Q: What does PBEsol+DMFT give for S substituting for F in SrMnF6 [R-3m] (1 in 24)?
A: The largest long-lived d-shell local moment in the paramagnetic state is 2.953 Bohr magnetons and the maximum short-time (τ = 0) d-shell moment is 3.096 Bohr magnetons.